Simulation summary

PBEsol ΔSCF on HSE06 geometries predicts that a Si atom (bonded to 3 O at 1.60 to 1.66 Å and 1 Si at 2.38 Å; 1.4 Å from the defect's centre; 1.4 Å into the amorphous SiO2 from the interface) at an O vacancy (charge 0; 1.9 Å into the amorphous SiO2 from the interface) in a stack of monoclinic HfO2(001) on amorphous SiO2 (remark: atoms' shifts narrowly missed their lab check; one small model of the interface; the frozen core made Si's shifts 12% too large in test molecules) has a core-level Si 2p binding-energy shift (relative to the same atom without the defect) of -0.50 eV, an initial-state part of the Si 2p shift (relative to the same atom without the defect) of -0.03 eV and a final-state (screening) part of the Si 2p shift (relative to the same atom without the defect) of -0.47 eV.

r2SCAN ΔSCF on r2SCAN+rVV10 geometries gives an O atom (in C6H5CoO; bonded to C) of the adsorbed product of the step CoCp(CO)2 → Co(C5H5)(CO)* + CO* on bare Pt(111) (coverage 0.94 per nm²) (remark: not checked against measurements; not fully relaxed in its magnetic state; the product may have lower forms) a core-level O 1s binding-energy shift (relative to O bonded to C in gaseous CoCp(CO)2, after adding the adsorbate-free surface's work function) of -2.15 eV, an initial-state part of the O 1s shift (relative to O bonded to C in gaseous CoCp(CO)2, after adding the adsorbate-free surface's work function) of 0.56 eV and a final-state (screening) part of the O 1s shift (relative to O bonded to C in gaseous CoCp(CO)2, after adding the adsorbate-free surface's work function) of -2.71 eV.

transition-state theory with Eckart tunneling on r2SCAN-D4//ωB97X-D3(BJ) gives the vapor-phase conversion of Rh(CH2CHCH2)(CO)2 into RhH(CH2CHCH2)(PH2)(CO)2 via PH3 oxidative addition (remark: the same calculation in ωB97M-V missed its lab check on rates; part of the path wasn't followed, so the barrier may be higher; may be far slower at low pressure) a log10 of the rate constant in cm³ molecule⁻¹ s⁻¹ (100 °C, high-pressure limit) of -18.4, a log10 of the rate constant in cm³ molecule⁻¹ s⁻¹ (200 °C, high-pressure limit) of -17.4, a log10 of the rate constant in cm³ molecule⁻¹ s⁻¹ (300 °C, high-pressure limit) of -16.7 and a log10 of the rate constant in cm³ molecule⁻¹ s⁻¹ (400 °C, high-pressure limit) of -16.2.

r²SCAN gives a hydroxyl's H at interstitial H (charge +1) in amorphous In-Ga-Zn oxide (In:Ga:Zn = 5:1:6) (remark: such values missed their lab check, which had only other elements; a learned potential made the glass; some sites aren't minima in HSE06; some sites include a lasting rearrangement of the glass) a size of the quadrupole coupling C_Q of ²H (mean over 30 sites) of 0.240 MHz, a size of the quadrupole coupling C_Q of ²H (lowest of 30 sites) of 0.128 MHz, a size of the quadrupole coupling C_Q of ²H (highest of 30 sites) of 0.304 MHz, a scatter (1σ) of the size of the quadrupole coupling C_Q of ²H (over 30 sites) of 0.051 MHz, a size of the quadrupole coupling C_Q of ²H (mean over the 11 sites where its O is bonded to 2 In and 1 Zn) of 0.242 MHz and a size of the quadrupole coupling C_Q of ²H (mean over the 7 sites where its O is bonded to 3 In) of 0.241 MHz.

HSE06 on r2SCAN+rVV10 geometries predicts that Gd-doped polar orthorhombic HfO2 (Pca2₁) with Gd on 12.5% of cation sites and charge-compensating vacancies on 3.12% of O sites ((111) growth plane, -2% biaxial strain, disorder represented by a single quasi-random Hf28Gd4O62 supercell) (remark: not checked against measurements; 4f levels left out) has a computed band gap (counting any defect levels) of 5.42 eV.

r²SCAN predicts that N-on-O substitution close to the Al2O3/Al0.25Ga0.75N(0001) heterointerface (2.8 Å from the Ga-face Al0.25Ga0.75N (0001) interface (interface 1) into the amorphous Al2O3, bonded to 4 Al) (remark: one site in one model; the glass itself may hold the carrier; includes a wider rearrangement of the stack; its depth differs with its charge; the same calculation in HSE06 missed its lab check) has a transition level above valence band of Al0.25Ga0.75N (+2/+1) of 0.23 eV and a transition level above valence band of Al0.25Ga0.75N (+1/-1) of 0.90 eV.

rev-vdW-DF2 gives the transfer of Pt2(CO)2Cl4 from the crystal to the gas phase (2 formula units per primitive cell of the P42/m molecular crystal) (remark: this method missed its lab check on differences between like compounds; this functional's sublimation energies depend on the pseudopotentials) a static sublimation energy (no vibrations) of 83.3 kJ/mol, a sublimation enthalpy at 298 K of 78.5 kJ/mol, an energy to separate the crystal into unrelaxed molecules of 84.9 kJ/mol and an energy change of a free molecule on relaxing from its shape in the crystal of -1.6 kJ/mol.

r²SCAN gives an O atom (neighbours Ga at 1.83 Å (which has 4 O), Ga at 1.88 Å (4 O), In at 2.18 Å (6 O); 2.45 Å from the defect) at interstitial H (charge -1; as H on metal; nearest metals Ga at 1.5 Å, Ga at 2.6 Å, Ga at 2.9 Å, In at 2.9 Å and Ga at 3.0 Å) in amorphous In-Ga oxide (In:Ga = 1:1) (remark: such values missed their lab check; a learned potential made the glass; usually not the lowest form at this charge; includes a lasting rearrangement of the glass) a quadrupole coupling C_Q of ¹⁷O of 4.43 MHz and a field-gradient asymmetry η of 0.57.